Calculations on diindium trioxide [C2/m] (uniaxial strain ∥ [100]: +1.5%) with r2SCAN+D4 yield a strain energy per atom of 0.948 meV atom⁻¹ and an axial stress under uniaxial loading (tensile positive) of 1.660 GPa. With DFT (r2SCAN), we obtain for the tin zinc selenide SnZn4Se5 [Imm2] (+1% (001) biaxial strain, out-of-plane dimension fixed) a strain energy per atom of 1.776 meV atom⁻¹ and a direction-averaged in-plane stress σip (positive for tension) of 1.107 GPa.